Calculated properties

| Formula | Symmetry | Case | Theory | Remark | Result |
|---|---|---|---|---|---|
| Pb2Mg3SnS6 | P3m1 | - | HSE06 hybrid DFT | - | computed band gap 0.3 eV |
| IrNa2F6 | P-31m | at 15 GPa | r2SCAN meta-GGA | doubtful: the run may have ended in a false, metastable or unconverged electronic or spin state | volume 11 Å³/atom |
| ReLaK2N4 | I-4 | - | GGA-PBEsol | - | electron effective mass 0.90 m_e |
| HgPd4O8 | R-3m | at the lattice parameters of Pd4ZnO8 | DFT-LDA | - | density of states within about 0.4 eV of the Fermi level 0.642 states/eV per atom |
| Ir2MgC6 | Cmmm | - | MS1 | - | density of states within about 0.4 eV of the Fermi level 0.500 states/eV per atom |
| AlNi4Sc2Si3 | P-4m2 | - | PET-OMat-S (machine-learned potential) | without LO-TO splitting | highest zone-center phonon 414 cm-1 |
| C6H12N2S4Sn | C2/c | - | HISS+SOC | doubtful | electron effective mass 2.08 m_e |
| BiLa4Mg4P3O2 | Amm2 | - | DFT-LDA | - | computed band gap 0.0 eV |
| Tl3Er | Pm-3m | - | r2SCAN meta-GGA | - | magnetic moment 0.0 μB/atom |
| NiCo3Zr2Si4 | C222 | - | GGA-PBEsol | - | computed band gap 0.0 eV |
| Co2TiTa | P21/m | - | r2SCAN meta-GGA | - | mean distance from the Ti site to its 7 nearest neighbours 2.534 Å |
| ScCaRaSbO6 | F-43m | - | HSE06 hybrid DFT | doubtful | hole mass (harmonic mean over directions) 1.217 m_e |
| NiCo3Fe3 | I4mm | ε_biax = -1.2% in the (110) plane | EAM (force field) | - | volume 11 Å³/atom |
| SnAu2Sb | R-3m | - | GGA-PBEsol | doubtful: the k-mesh, or the interpolation on it, may be too coarse | density of states within about 0.4 eV of the Fermi level 0.410 states/eV per atom |
| Au5Ir4 | I4/mmm | - | PET-OMat-S (machine-learned potential) | - | formation energy 0.3 eV/atom |
| Cs4SrCaMg2Bi4 | P1 | - | SevenNet-0 (machine-learned potential) | doubtful: it relaxed to a cell whose proportions differ from the given one's by over 8% | bulk modulus 15 GPa |